* extra Ir atom in amorphous fluorosilicate glass (SiOF) with 7% F, charge -1, Fermi level at mid-gap, mean over cells' lowest sites: r²SCAN (remark: not checked against measurements; the glass is a bond-switching model) dissolution energy relative to bulk Ir 6.11 eV, E_sol vs. isolated Ir atom -0.99 eV
* aqueous conversion of [Pb(C5H7O2)(H2O)3]⁺ (roughly square pyramidal, singlet, ligand bound by 2 carbonyl O) to [Pb(C5H7O2)(H2O)2]⁺ (seesaw, singlet, ligand bound by 2 carbonyl O), balanced by liquid water; ligand, in any protonation state: acetylacetonate: PBE0-D3(BJ)/SMD//B3LYP-D4 with no outer waters (remark: not checked against measurements) standard free energy change ΔG° at 25 °C -6.7 kJ mol⁻¹
* a-InGaZnO4 (low density, 4.75 g/cc), O atom (bonded to 2 In and 1 Zn; 3.94 Å from the defect) at an O vacancy holding one H (charge -1; as H on metal; the missing O was bonded to 2 In, 1 Ga and 1 Zn; nearest metals Zn at 2.1 Å, Ga at 2.2 Å, In at 2.6 Å, Ga at 3.2 Å and In at 3.2 Å): HSE06 on r2SCAN geometries (remark: such values missed their lab check; a learned potential made the glass; it may ionize in a larger cell; metals trap two of the electrons, and in HSE06 such forms are almost never as stable as charge +1; includes a lasting rearrangement of the glass) C_Q (e²qQ/h) of ¹⁷O 5.07 MHz
* amorphous mixed oxide of indium, gallium and zinc in the atomic proportions 4:2:3, In atom (bonded to 6 O; 3.87 Å from the defect) at an O vacancy holding one H (charge +1; as H on metal; the missing O was bonded to 1 In, 1 Ga and 2 Zn; nearest metals Zn at 1.8 Å, Zn at 2.1 Å, In at 2.5 Å, Ga at 2.9 Å and Zn at 3.4 Å): r²SCAN (remark: not checked against measurements; a learned potential made the glass; without the cell's charged background, about 0.2 eV higher per unit of positive charge; with the core hole its sign may differ) initial-state In 1s core-level shift (CLS) from the mean In binding energy in the defect-free film 0.05 eV, initial-state chemical shift of the In 1s XPS binding energy from the same atom's defect-free value 0.25 eV
* gas-phase reaction SbMeCl2 → SbCl2 + Me: CCSD(T)//PBE0-D3(BJ) bond dissociation enthalpy at 298 K 247.8 kJ mol⁻¹
* RhH(PF3)4 adsorbed on RhAl(110) exposing both Al and Rh atoms: rev-vdW-DF2 r_max(Rh–P), adsorbate-internal bonds 2.25 Å, r_max(F–P), adsorbate-internal bonds 1.58 Å, internal Rh-H bond length of the adsorbate 1.64 Å
* dissociation of Cl from adsorbed SiClOC(CH3)(CHC(CH3)(O)), leaving SiOC(CH3)(CHC(CH3)(O))* with Cl* also adsorbed, on the Ni/Si-terminated (111) facet of NiSi: rev-vdW-DF2 (remark: not checked against measurements; the surface itself rearranges) reaction energy with each species adsorbed separately -0.27 eV
* H-saturated 4H-SiC(000-1) with single-bilayer steps, reaction NH3(g) + H* → NH2* + H2(g) (exchange with a surface group; the two bonds swap partners) at a surface Si atom at a step's edge, 2.62 nm² cell: transition-state theory on r2SCAN+rVV10 (remark: not checked against measurements) log10(rate/s⁻¹) per free site from the gas at 1 Torr, 1100 °C -4.6, log10(rate/s⁻¹) per free site from the gas at 1 Torr, 1350 °C -3.1, log10(rate/s⁻¹) per free site from the gas at 1 Torr, 1600 °C -2.1
* electron-impact fragmentation of GeCl(OH) gas into the positive ion GeCl⁺ and the negative ion OH⁻: PBE0-D3(BJ)//ωB97X-D3(BJ) (remark: not checked against measurements) Eth (thermochemical, 0 K) 10.18 eV
* CoSi (P213, no. 198), suspended 1 nm diameter [110]-oriented nanowire, 46 atoms per repeat, as Co23Si23, 300 K, current along the wire: r²SCAN (remark: not checked against measurements; magnetic here, unlike the bulk, perhaps spuriously) ballistic conductance 1.43 G₀, ballistic conductance per unit area 0.142 ×10¹⁵ S/m², conductance per unit cross section relative to bulk in the ballistic limit 2.16, conductivity normalised by its bulk value at the same constant τ 1.42, majority-spin fraction of the ballistic conductance 46 %
* zinc-blende AlAs (F-43m), Si on Al's site: HSE06 + a hydrogenic model with r2SCAN's band mass (remark: this method missed its lab check) donor level (1+/0) above Ev 2.05 eV, donor level (1+/0) below Ec 0.04 eV; vs experimental value: AlAs (F-43m): defect level below the conduction band 0.07 eV (for Si, donor, approximate)
* shorted PbTiO3-based FeCAP (P4mm phase, (001) orientation) with Pt(001) electrodes, 17 cation planes thick, ending in PbO, fcc Pt strained to fit the film, single domain, with Ba in place of all the outermost cations at its top interface: PBEsol on r2SCAN+rVV10 geometries (remark: not checked against measurements; carriers spilled into the film in r2SCAN+rVV10, so barriers and fields reflect a pinned band edge, not the interface; an interface reacted) shift in the average of the top and bottom electron barriers on switching the polarization from down to up -0.60 eV
* amorphous mixed oxide of indium, gallium and zinc in the atomic proportions 1:3:6, O atom (bonded to 1 In and 2 Zn; to 1 In and 3 Zn without the defect; 3.35 Å from the defect) at an O vacancy (charge +2; the missing O was bonded to 1 Ga and 3 Zn; nearest metals Zn at 2.1 Å, Ga at 2.3 Å, Zn at 2.5 Å, Zn at 2.6 Å and Zn at 3.1 Å): r²SCAN (remark: not checked against measurements; a learned potential made the glass; includes a lasting rearrangement of the glass; without the cell's charged background, about 0.2 eV higher per unit of positive charge; with the core hole its sign may differ) initial-state O 1s core-level shift (CLS) from the mean O binding energy in the defect-free film -0.64 eV, initial-state chemical shift of the O 1s XPS binding energy from the same atom's defect-free value -0.26 eV
* Si–O bond scission via acidic hydrolysis with H3O⁺(aq) in the SiF3–OB(OH)2 cluster model of borosilicate glass, 3 further explicit waters, etchant at 1 mol/L, an alternative to the lowest path found, associative path: PBE0-D3(BJ)/SMD//B3LYP-D4 (remark: this method missed its lab check; rough, as a constrained structure stands in for a saddle; probably too high, as the hydronium must stay beside the bond) Gibbs free energy of activation ΔG‡ at 25 °C for the greatest climb from the reactants or any previously reached minimum 78.7 kJ mol⁻¹
* solid CuCl2 (C2/m), etch reaction CuCl2(s) + H2(g) → CuHCl(g) + HCl(g): rev-vdW-DF2//r2SCAN+rVV10 (remark: only r2SCAN+rVV10 has a lab check's verdict) net reaction energy per atom removed 2.78 eV
* reaction Mo(C6H6)2* → Mo(cyclo[CCHCHCHCHCH])(C6H6)* + H* on Si-terminated Mo3Si(110): r2SCAN+rVV10//rev-vdW-DF2 (remark: this method puts whole depositions too far uphill) reaction energy with each species adsorbed separately -1.40 eV
* gas-phase reaction P(OtBu)3 + NH3 → P(NH2)(OtBu)2 + tBuOH: ωB97M-V//PBE0-D3(BJ) (remark: not checked against measurements) reaction enthalpy change, ΔH_rxn (298 K) 35.8 kJ mol⁻¹, ΔG_rxn at 298 K and 1 bar 24 kJ mol⁻¹, ΔG_rxn at 500 K and 1 bar 13 kJ mol⁻¹, ΔG_rxn at 700 K and 1 bar 2 kJ mol⁻¹
* initially bare α-quartz SiO2(0001), closed by siloxane bridges, after replacing 3.5 O per nm² by 2 F each, 1.44 nm² cell: r2SCAN+rVV10 (remark: a rebuilt layer, which a real surface needn't reach; from a provisional projection) mean F-Si ICOHP for added fluorine bonded to 1 Si -9.21 eV, mean ICOBI per F–Si bond, added F with 1 Si neighbours 0.69
* CCHNCC adsorbed on Ni(111): rev-vdW-DF2 (remark: this method missed its lab check) E_form (ref. CH4(g), NH3(g), H2(g)) 6.34 eV
* amorphous InGaO_x (In/Ga = 1/2), O atom (neighbours Ga at 1.85 Å (which has 3 O), In at 2.11 Å (6 O), Ga at 2.14 Å (6 O), In at 2.27 Å (6 O); 3.99 Å from the defect) at an O vacancy holding one H (charge 0; as H on metal; the missing O was bonded to 1 In and 2 Ga; nearest metals Ga at 1.6 Å, Ga at 1.7 Å, In at 2.9 Å, Ga at 3.1 Å and Ga at 3.2 Å): r²SCAN (remark: not checked against measurements; a learned potential made the glass; this form is never the stable one in HSE06) ¹⁷O isotropic hyperfine coupling constant -36.5 MHz, ¹⁷O hyperfine tensor eigenvalue closest to zero -25.2 MHz, intermediate-magnitude principal value of the ¹⁷O hyperfine tensor -25.4 MHz, largest-magnitude principal value of the ¹⁷O hyperfine tensor -59.0 MHz
* elementary step SiCl2I2* → SiCl2I* + I* on the Si-terminated (210) surface of TiSi (cell with b < c < a): optB88-vdW//rev-vdW-DF2 (remark: not checked against measurements; an adsorbate has partly split) reaction energy with each species adsorbed separately -0.80 eV
* gaseous Mo(NMe2)2, name: bis(dimethylamido)molybdenum: B2GP-PLYP-D3(BJ)//ωB97X-D3(BJ) (remark: not checked against measurements) adiabatic ionisation energy 5.68 eV
* one Ar atom on free-standing graphene with a 21.8° tilt boundary of pentagons and heptagons: RPBE-D3(0) on r2SCAN+rVV10 geometries (remark: r2SCAN+rVV10 missed its lab check on the few such cases measured) E_ads (physisorption, negative = bound) -0.082 eV
* Ag(775) slab (Fm-3m, no. 225), unreconstructed, vicinal to (111): GGA-PBEsol (remark: not checked against measurements) electron work function 4.47 eV; vs experimental value: Ag (Fm-3m): work function 4.74 eV